At the ωB97M-V with measured sublimation enthalpies level, the reaction MoCl4(g) + N2H4(g) → Mo(s) + N2(g) + 4 HCl(g) (remark: this method missed its lab check) shows a ΔH_298K for the reaction of -1.34 eV.
At the ωB97M(2) with measured sublimation enthalpies level, the reaction Ir(CH2CHCH2)3(g) + 3/2 H2(g) → Ir(s) + 9/2 C2H4(g) (remark: the same calculation in ωB97M-V missed its lab check) shows a ΔH_298K for the reaction of 0.70 eV.
At the ωB97M(2) with measured sublimation enthalpies level, the reaction Ru(PhEt)(chd)(g) + 10 H2(g) → Ru(s) + C6H6(g) + 8 CH4(g) (PhEt: ethylbenzene, chd: 1,3-cyclohexadiene) (remark: the same calculation in ωB97M-V missed its lab check) shows a ΔH_298K for the reaction of -7.22 eV.
At the ωB97M(2) with measured sublimation enthalpies and rev-vdW-DF2's formation energy of the solid level, the reaction NiCp(NO)(g) + 2 SiH4(g) → NiSi2(s) + 2 C2H2(g) + CO(g) + 3 H2(g) + NH3(g) (remark: the same calculation in ωB97M-V missed its lab check) shows a ΔH_298K for the reaction of 0.73 eV.
According to ωB97M-V with measured sublimation enthalpies, the reaction Rh(EtCp)(cod)(g) + 15 HCOOH(g) → Rh(s) + 30 CO(g) + 51/2 H2(g) (cod: 1,5-cyclooctadiene) (remark: this method missed its lab check) has a ΔH_298K for the reaction of 24.12 eV.
According to ωB97M-V with measured sublimation enthalpies and rev-vdW-DF2's formation energy of the solid, the reaction Rh(C2H4)2Cp(g) + 2 Al(C2H5)3(g) → RhAl(s) + Al(C2H5)2Cp(g) + 5 C2H4(g) + C2H6(g) + H2(g) (remark: this method missed its lab check) has a ΔH_298K for the reaction of -0.92 eV.
At the CCSD(T) with measured sublimation enthalpies and rev-vdW-DF2's formation energy of the solid level, the reaction 6 Al(CH3CH(CH2)CH3)3(g) + Ru(C6H6)(chd)(g) → RuAl6(s) + chd(g) + C6H6(g) + 17/2 CH3CH(CH3)CH3(g) + 19/2 CH3C(CH2)CH3(g) + 1/2 H2(g) (chd: 1,3-cyclohexadiene) shows a ΔH_298K for the reaction of -2.06 eV.
At the ωB97M-V with measured sublimation enthalpies and rev-vdW-DF2's formation energy of the solid level, the reaction MoH2Cp2(g) + 2/3 Si3H8(g) → MoSi2(s) + CpH(g) + 5/2 C2H2(g) + 19/6 H2(g) (remark: this method missed its lab check) shows a ΔH_298K for the reaction of 2.45 eV.